At the r²SCAN+rVV10 level, the etch step (*Ge)2(*GeH)Ge(OH) + H2O(g) + H2O(g) → (*Ge)(*GeH)Ge(OH)2 + *GeH + H2O(g) (H2O breaking the Ge-Ge back bond, with a second H2O as the proton's relay) on Ge(100)-(2×1), with one OH and one H on each dimer, and every OH on the same side of the row (at the Ge that starts bonded to O at 1.80, Ge at 2.44, Ge at 2.45 and Ge at 2.52 Å, whose 2.45 Å bond breaks, 1.28 nm² cell) shows a new Ge-O bond length in the product of 1.78 Å and a new Ge-H bond length in the product of 1.54 Å.
According to r²SCAN+rVV10, ruthenocene adsorbed on clean RuAl(110) (coverage 1.00 per nm², intact) (remark: partly dissociated, with a bond stretched by over 18%; at best metastable, as a reacted form is lower in r2SCAN+rVV10) has a net charge of the adsorbed species by Bader partitioning of -1.55 e.
According to DFT-r2SCAN, Bi on Y's site in cubic Y2O3 in Ia-3 (charge 0, on the Y site with 6 O at 2.28 Å, atom: O with 3 Y at 2.24 to 2.34 Å and 1 Bi at 2.37 Å, 2.4 Å from the defect) has an O Bader charge q (ground state) of -1.42 e and an O Bader charge variation ΔQ with respect to the perfect lattice of 0.05 e.
At the binary-encounter-Bethe (BEB) theory on G0W0 levels//ωB97X-D3(BJ) level, gaseous XeF4 (name: xenon tetrafluoride) (remark: not checked against measurements) shows a total electron impact ionisation cross-section at 200 eV of 8.09 Å², a total electron impact ionisation cross-section at 500 eV of 5.27 Å² and a total electron impact ionisation cross-section at 1000 eV of 3.34 Å².
According to rev-vdW-DF2, NiCp(NO) adsorbed on Al-terminated NiAl(100) (remark: an adsorbate's ring lies on the surface, and has nearly left its metal) has a d(Ni_ads–Al_surf), shortest of 2.25 Å, a d(C_ads–Al_surf), shortest of 2.07 Å, a d(N_ads–Al_surf), shortest of 1.91 Å, a d(O_ads–Al_surf), shortest of 1.84 Å, a maximum C–C bond distance in the adsorbate of 1.57 Å and an internal Ni-C bond length of the adsorbate of 2.17 Å.
At the DFT-PBEsol level, the band of the O-H stretch of OH bonded to Si (one mode per cell) at the reacting site after the step O-HfI3* + H → O-HfI2* + HI (earlier: HfI4 binds at O-H and loses I as HI) on (101) surface of α-cristobalite SiO2 with 4.9 Q³ silanols/nm² (1.6 nm² cell) (remark: not checked against measurements; the product may have lower forms) shows an IR intensity per cell from the dynamic dipole normal to the surface of 51 km/mol.
According to DFT-PBEsol, GB diffusion of W in the Σ5 (210)[001] symmetric tilt GB of fcc Rh (remark: the same calculation in r2SCAN missed its lab check) has a solute segregation energy from the preferred site in bulk rhodium (negative for binding) of -0.08 eV.
At the ωB97X-D3(BJ) level, the gas-phase protonolysis TS for RuOF4 + HBr → RuOBrF3 + HF (singlet path) shows a r(Ru–F) for the bond being broken of 1.97 Å, a bond order (Mayer) of the Ru–F bond undergoing cleavage of 0.59, a r(H–Br) for the bond being broken of 1.51 Å, a bond order (Mayer) of the H–Br bond undergoing cleavage of 0.74, an interatomic distance R(Ru-Br) of the incipient bond of 2.66 Å and a Mayer bond order of the forming Ru-Br bond of 0.61.